Hf3GeN2 in P63/mmc by r2SCAN meta-GGA => single-axis rms displacement u_rms (Hf, 0 K) 0.028 Å, single-axis rms displacement u_rms (Ge, 0 K) 0.045 Å, single-axis rms displacement u_rms (N, 0 K) 0.050 Å
NH3BH3 in Cmc21 by r²SCAN+rVV10 => single-axis rms displacement u_rms (N, 0 K) 0.084 Å, single-axis rms displacement u_rms (H, 0 K) 0.163 Å, single-axis rms displacement u_rms (B, 0 K) 0.085 Å
pyrochlore terbium titanate by r2SCAN meta-GGA => single-axis rms displacement u_rms (Tb, 0 K) 0.039 Å, single-axis rms displacement u_rms (Ti, 0 K) 0.047 Å, single-axis rms displacement u_rms (O, 0 K) 0.055 Å
ZrPtAl in P-62m by r2SCAN meta-GGA => single-axis rms displacement u_rms (Zr, 0 K) 0.037 Å, single-axis rms displacement u_rms (Pt, 0 K) 0.031 Å, single-axis rms displacement u_rms (Al, 0 K) 0.049 Å
Ba4Mn3O7(BO3) in Amm2 by r²SCAN+U => single-axis rms displacement u_rms (Ba, 0 K) 0.034 Å, single-axis rms displacement u_rms (Mn, 0 K) 0.037 Å, single-axis rms displacement u_rms (B, 0 K) 0.057 Å, single-axis rms displacement u_rms (O, 0 K) 0.063 Å
Cu2AlBS4 in I-4 by r2SCAN meta-GGA => single-axis rms displacement u_rms (Cu, 0 K) 0.050 Å, single-axis rms displacement u_rms (Al, 0 K) 0.050 Å, single-axis rms displacement u_rms (B, 0 K) 0.058 Å, single-axis rms displacement u_rms (S, 0 K) 0.046 Å
Rb6H5Cl in C2/m by r²SCAN+rVV10 => single-axis rms displacement u_rms (Rb, 0 K) 0.059 Å, single-axis rms displacement u_rms (H, 0 K) 0.178 Å, single-axis rms displacement u_rms (Cl, 0 K) 0.067 Å
Ba3YRhO6 in R-3c by r2SCAN meta-GGA => single-axis rms displacement u_rms (Ba, 0 K) 0.035 Å, single-axis rms displacement u_rms (Y, 0 K) 0.034 Å, single-axis rms displacement u_rms (Rh, 0 K) 0.031 Å, single-axis rms displacement u_rms (O, 0 K) 0.058 Å
Cu2HgSnTe4 in I-42m by r²SCAN+rVV10 => single-axis rms displacement u_rms (Cu, 0 K) 0.053 Å, single-axis rms displacement u_rms (Hg, 0 K) 0.044 Å, single-axis rms displacement u_rms (Sn, 0 K) 0.040 Å, single-axis rms displacement u_rms (Te, 0 K) 0.040 Å
RbLuSe2 in R-3m by r²SCAN+rVV10 => single-axis rms displacement u_rms (Rb, 0 K) 0.050 Å, single-axis rms displacement u_rms (Lu, 0 K) 0.035 Å, single-axis rms displacement u_rms (Se, 0 K) 0.042 Å
La4O4SeS2 in Amm2 by r2SCAN meta-GGA => single-axis rms displacement u_rms (La, 0 K) 0.033 Å, single-axis rms displacement u_rms (O, 0 K) 0.058 Å, single-axis rms displacement u_rms (Se, 0 K) 0.045 Å, single-axis rms displacement u_rms (S, 0 K) 0.056 Å
AlTe in P63/mmc by r²SCAN+rVV10 => single-axis rms displacement u_rms (Al, 0 K) 0.057 Å, single-axis rms displacement u_rms (Te, 0 K) 0.042 Å
K2MnNb6Cl18 in R-3 by r²SCAN+U => single-axis rms displacement u_rms (K, 0 K) 0.083 Å, single-axis rms displacement u_rms (Mn, 0 K) 0.052 Å, single-axis rms displacement u_rms (Nb, 0 K) 0.035 Å, single-axis rms displacement u_rms (Cl, 0 K) 0.056 Å
Ba4MgSi2N6 in Fddd by r2SCAN meta-GGA => single-axis rms displacement u_rms (Ba, 0 K) 0.039 Å, single-axis rms displacement u_rms (Mg, 0 K) 0.052 Å, single-axis rms displacement u_rms (Si, 0 K) 0.043 Å, single-axis rms displacement u_rms (N, 0 K) 0.062 Å
ZnAlCr4S8 in F-43m by r2SCAN meta-GGA => single-axis rms displacement u_rms (Zn, 0 K) 0.045 Å, single-axis rms displacement u_rms (Al, 0 K) 0.050 Å, single-axis rms displacement u_rms (Cr, 0 K) 0.042 Å, single-axis rms displacement u_rms (S, 0 K) 0.048 Å
BaSb2B4O12 in C2/c by r2SCAN meta-GGA => single-axis rms displacement u_rms (Ba, 0 K) 0.043 Å, single-axis rms displacement u_rms (Sb, 0 K) 0.029 Å, single-axis rms displacement u_rms (B, 0 K) 0.053 Å, single-axis rms displacement u_rms (O, 0 K) 0.057 Å